Calculated properties

* La₂AgAlS₅ [Cmc2₁]: r2SCAN meta-GGA formation energy per atom -1.76 eV per atom